First-principles data

Formula & Case & Method & Remark & Separation between the tantalum atom and each of its 4 nearest phosphorus atoms [Å] & k$_{stretch}$(Ta–P) for the 4 nearest P atoms [eV/Å²] \\
\hline
ZB InP & tantalum on the indium site ($\mathrm{Ta_{In}}$), neutral defect with 2 unpaired electrons & DFT-HSE06 & from a small supercell, whose images affect the defect strongly & 2.46 & 8.3 \\